tetragonal BiRhMg₂ [P4/mmm, No. 123] by DFT-r2SCAN -> E_form -0.31 eV atom⁻¹
triclinic C₃₀H₃₂N₆NiO₄P₂S₄ [P1̄, No. 2] by r2SCAN+rVV10 -> E_form -0.12 eV atom⁻¹
orthorhombic Bi₈AgBa₄ [Pmm2, No. 25] by r2SCAN+rVV10 -> E_form -0.71 eV atom⁻¹
triclinic CrZnP₂O₇ [P1̄, No. 2] by r2SCAN+U -> E_form -2.29 eV atom⁻¹
rhombohedral Mg₁₇YBa [R3m, No. 160] by DFT-r2SCAN -> E_form -0.04 eV atom⁻¹
rhombohedral PaEr₃Rb₃S₈ [R3̄m, No. 166] by r2SCAN+rVV10 -> E_form -2.12 eV atom⁻¹
Mn7P4 [P-6m2] by DFT-r2SCAN -> E_form -0.53 eV atom⁻¹
cubic Pt₄YSr [F4̄3m, No. 216] by DFT-r2SCAN -> E_form -1.02 eV atom⁻¹